Calculated properties

At the GFN1-xTB (tight binding) level, WSSe (space group P6̄m2) (ordered P6̄m2 structure with 5% unlike-atom pairs) shows an energy relative to the P-6m2 order with 30% unlike pairs of 10.71 meV/atom.
At the MACE-MPA-0 (machine-learned potential) level, TaScSbP (space group P6̄m2) (ordered P6̄m2 structure with 5% unlike-atom pairs) shows an energy relative to the P-6m2 order with 30% unlike pairs of 8.050 meV/atom.
At the SCAN level, Ga2TeSe (space group P-6m2) (P-6m2 order with 5% unlike pairs) (remark: doubtful: it includes the strain energy of another functional's geometry) shows an energy relative to the P-6m2 order with 30% unlike pairs of 0.332 meV/atom.